First-principles data

Calculations on a free-standing (001) film of 6 cation layers cut from polar orthorhombic (Pca21) ZrO2 (polar axis c, with 2 H2O taken up on each face and 1 × (H⁺ taken off on the positive face and H⁺ added on the negative face) per 27 Å² cell) with HSE06 on r2SCAN+rVV10 geometries (remark: not checked against measurements; sensitive to the arrangement of H; the k-mesh can miss a band edge) yield an electron affinity from the bulk CBM at the positive polar surface of 1.31 eV and an E_vac − E_CBM(bulk) at the negative polar face of 0.68 eV.
With one-shot HSE06 on r2SCAN+rVV10 orbitals and geometries, we obtain for a slab model of the orthorhombic Pca21 HfO2 (011) surface (free-standing, 8 cation layers) (c-axis polarization, 37 Å² cell, 3 H2O added to each surface, 1 H⁺ relocated from the positively poled to the negatively poled surface) (remark: not checked against measurements; some molecules are loosely bound and turn easily; sensitive to the arrangement of H; the k-mesh can miss a band edge) an electron affinity from the bulk CBM at the positive polar surface of 1.03 eV and an E_vac − E_CBM(bulk) at the negative polar face of 1.11 eV.
With r2SCAN+rVV10, we obtain for a free-standing (100) film of 6 cation layers cut from θ (C2/m) Al2O3 (indexed on a 11.8 × 2.9 × 5.6 Å cell, bare) (remark: not checked against measurements; the k-mesh can miss a band edge) a depth of the bulk conduction band minimum below the mean vacuum level of the two faces of 1.47 eV.
Calculations on a free-standing (0001) film of 5 cation layers cut from layered hexagonal (P63/mmc) ZnO (pristine surface, indexed using lattice parameters 3.4, 3.4 and 4.4 Å) with HSE06 on r2SCAN+rVV10 geometries (remark: not checked against measurements; the k-mesh can miss a band edge) yield a depth of the bulk conduction band minimum below the mean vacuum level of the two faces of 3.66 eV.
With r2SCAN+rVV10, we obtain for a free-standing (101) slab of tetragonal (P42/nmc) Hf0.5Zr0.5O2 with 5 cation layers (Miller indices referred to a 3.6 × 3.6 × 5.2 Å cell, alternating Hf and Zr planes, 1 NH3 adsorbed per 45 Å² cell on each surface) (remark: not checked against measurements; it may have no barrier to the lower form; sensitive to the arrangement of H; only metastable; the k-mesh can miss a band edge) an electron affinity from the bulk band edge for the surface with the higher vacuum level of 1.48 eV and an electron affinity χ of the lower-E_vac face, referenced to the bulk conduction band minimum of 1.28 eV.
With one-shot HSE06 on r2SCAN+rVV10 orbitals and geometries, we obtain for an isolated TiO2(001) slab of 3 cation layers cleaved from bulk anatase (I41/amd) (clean slab) (remark: not checked against measurements; one-shot gaps come out too wide in this compound; the k-mesh can miss a band edge) a depth of the bulk conduction band minimum below the mean vacuum level of the two faces of 3.92 eV.
Calculations on a free-standing α-Ga2O3(0001) slab (corundum, R-3c) with 6 cation layers (Miller indices referred to a 5.0 × 5.0 × 13.4 Å cell, 2 H2O adsorbed per 22 Å² surface cell on each side) with one-shot HSE06 on r2SCAN+rVV10 orbitals and geometries (remark: not checked against measurements; some molecules are loosely bound and turn easily; sensitive to the arrangement of H; the k-mesh can miss a band edge) yield a depth of the bulk conduction band minimum below the mean vacuum level of the two faces of 3.60 eV.
With one-shot HSE06 on r2SCAN+rVV10 orbitals and geometries, we obtain for a freestanding (10-10)-oriented film of wurtzite AlN (P63mc, 6 cation layers thick) (clean slab) (remark: not checked against measurements; the k-mesh can miss a band edge) a depth of the bulk conduction band minimum below the mean vacuum level of the two faces of 1.22 eV.
Calculations on a free-standing (110) film of 8 cation layers cut from cubic (fluorite, Fm-3m) CeO2 (at -2% biaxial strain, bare) with one-shot HSE06 on r2SCAN+rVV10 orbitals and geometries (remark: not checked against measurements; one-shot gaps come out too wide in this compound; the k-mesh can miss a band edge) yield a mean of the top- and bottom-surface EAs of 1.46 eV and a theoretical band gap (counting any surface states) of 4.13 eV.